elpasolite Cs2NaEuF6 was studied in r2SCAN, where its average partial charge on cesium by Bader partitioning equals 0.91 e, its average partial charge on sodium by Bader partitioning equals 0.91 e, its average partial charge on europium by Bader partitioning equals 2.24 e and its average partial charge on fluorine by Bader partitioning equals -0.83 e.
YAm4N5 in I4/m, no. 87 was studied in r2SCAN, where its average partial charge on yttrium by Bader partitioning equals 1.94 e, its average partial charge on americium by Bader partitioning equals 1.64 e and its average partial charge on nitrogen by Bader partitioning equals -1.70 e.
Within r2SCAN, Ca5Si2P in I4/mcm, no. 140 is found to have an average partial charge on calcium by Bader partitioning of 1.30 e, an average partial charge on silicon by Bader partitioning of -1.96 e and an average partial charge on phosphorus by Bader partitioning of -2.24 e.
RbBiZnTe3 in P2_1/m, no. 11 was studied in r²SCAN+rVV10, where its average partial charge on rubidium by Bader partitioning equals 0.80 e, its average partial charge on bismuth by Bader partitioning equals 0.87 e, its average partial charge on zinc by Bader partitioning equals 0.57 e and its average partial charge on tellurium by Bader partitioning equals -0.75 e.
Na2CeP2 in P-3m1 was studied in r2SCAN, where its average partial charge on sodium by Bader partitioning equals 0.79 e, its average partial charge on cerium by Bader partitioning equals 1.73 e and its average partial charge on phosphorus by Bader partitioning equals -1.66 e.
Within r²SCAN+U, hexagonal CsNiF3 in P63/mmc is found to have an average partial charge on cesium by Bader partitioning of 0.93 e, an average partial charge on nickel by Bader partitioning of 1.44 e and an average partial charge on fluorine by Bader partitioning of -0.79 e.
Mg4Au3 in R-3m, no. 166 was studied in r2SCAN, where its average partial charge on magnesium by Bader partitioning equals 1.58 e and its average partial charge on gold by Bader partitioning equals -2.10 e.
Within r2SCAN, La3PtIn3Ge2 in P-62m, no. 189 is found to have an average partial charge on lanthanum by Bader partitioning of 1.41 e, an average partial charge on platinum by Bader partitioning of -1.55 e, an average partial charge on indium by Bader partitioning of 0.01 e and an average partial charge on germanium by Bader partitioning of -1.35 e.
La4BiSbS2 in P2/m was studied in r²SCAN+rVV10, where its average partial charge on lanthanum by Bader partitioning equals 1.57 e, its average partial charge on bismuth by Bader partitioning equals -1.56 e, its average partial charge on antimony by Bader partitioning equals -1.66 e and its average partial charge on sulfur by Bader partitioning equals -1.53 e.
Within r2SCAN, Sc2FePt9 in P4/mmm, no. 123 is found to have an average partial charge on scandium by Bader partitioning of 1.72 e, an average partial charge on iron by Bader partitioning of 1.06 e and an average partial charge on platinum by Bader partitioning of -0.50 e.
Rb2BiNpTe4 in P2/m, no. 10 was studied in r²SCAN+rVV10, where its average partial charge on rubidium by Bader partitioning equals 0.77 e, its average partial charge on bismuth by Bader partitioning equals 0.91 e, its average partial charge on neptunium by Bader partitioning equals 1.69 e and its average partial charge on tellurium by Bader partitioning equals -1.04 e.
Within r²SCAN+rVV10, NH4Sn(HPO4)F in Pnma, no. 62 is found to have an average partial charge on nitrogen by Bader partitioning of -1.16 e, an average partial charge on hydrogen by Bader partitioning of 0.54 e, an average partial charge on tin by Bader partitioning of 1.48 e, an average partial charge on phosphorus by Bader partitioning of 3.87 e, an average partial charge on oxygen by Bader partitioning of -1.52 e and an average partial charge on fluorine by Bader partitioning of -0.79 e.
Within r2SCAN, TlAgMgF6 in P4_2nm, no. 102 is found to have an average partial charge on thallium by Bader partitioning of 1.95 e, an average partial charge on silver by Bader partitioning of 0.82 e, an average partial charge on magnesium by Bader partitioning of 1.80 e and an average partial charge on fluorine by Bader partitioning of -0.76 e.
Within r2SCAN, SrCuSi in P6_3/mmc, no. 194 is found to have an average partial charge on strontium by Bader partitioning of 1.39 e, an average partial charge on copper by Bader partitioning of -0.58 e and an average partial charge on silicon by Bader partitioning of -0.80 e.
Within r2SCAN, Sc2Zn3Ge3 in Pmmm, no. 47 is found to have an average partial charge on scandium by Bader partitioning of 1.45 e, an average partial charge on zinc by Bader partitioning of -0.18 e and an average partial charge on germanium by Bader partitioning of -0.79 e.
Within r2SCAN, Eu2ZnP2 in Cmc2_1, no. 36 is found to have an average partial charge on europium by Bader partitioning of 1.35 e, an average partial charge on zinc by Bader partitioning of 0.41 e and an average partial charge on phosphorus by Bader partitioning of -1.55 e.